First-principles data

formula; symmetry; system; functional; remark; result
In3Al4As5Sb2; Cm, No. 8; Al_Sb× center (next to 3 Al and 1 In), 42-atom cell; DFT-PBEsol; -; theoretical gap between the highest occupied and lowest unoccupied levels 0.000 eV
TaVIrCo2; Cmmm; -; SCAN+rVV10; doubtful: it includes the strain energy of another functional's geometry; E_f -0.3 eV per atom
SrZnSn2; P2_1/m, No. 11; (010) surface plane, 13.5 Å film; DFT-r2SCAN; -; surface energy σ 0.6 J/m^2
PdPtGe; P6_3mc, No. 186; (10-10) surface plane, 3.5 Å film; DFT-PBEsol; doubtful; work function φ 4.8 eV
Hf3Zr3MnSn2; P-62m, No. 189; As_Sn center, 25% As; PBEsol+DMFT; -; "max. long-lived d moment (PM state) 0.541 μ_B; largest instantaneous d-electron local moment 2.031 μ_B"
CaGe2; P-3m1; neutral Ca vacancy (8-fold site), 36-atom cell; DFT-r2SCAN; -; near-Fermi-level density of states (DOS, window half-width ≈ 0.4 eV) 0.145 states/eV per atom
C14 HfMn2; P63/mmc; V substituting for Hf, 1 in 12; DFT-PBEsol; -; "near-Fermi-level density of states (DOS, window half-width ≈ 0.4 eV) 1.351 states/eV per atom; total spin moment per cell 0.001 μ_B; maximum site-projected spin moment 0.000 μ_B"
V3CoNi2Si3; P3m1, No. 156; -; DFT-PBEsol; -; E_f -0.1 eV per atom
La2Cu2O5; Pbam, No. 55; (010) surface plane, 10.4 Å film; DFT-HSE06; -; near-Fermi-level density of states (DOS, window half-width ≈ 0.2 eV) 0.195 states/eV per atom
Cs6Na3Ir3OCl17; P1, No. 1; -; DFT-HSE06; -; "unit cell dimension a 9.689 Å; unit-cell parameter b 9.903 Å; lattice parameter c 10.13 Å"
Pt2PdB; Cmcm; (100) surface, 8.4 Å film; DFT (LDA); doubtful: it includes the strain energy of another functional's geometry; surface energy σ 2.3 J/m^2
Sc4ZrNi2Bi; Fmmm; Sb substituting for Bi, 1 in 4; mBEEF; -; near-Fermi-level density of states (DOS, window half-width ≈ 0.4 eV) 0.985 states/eV per atom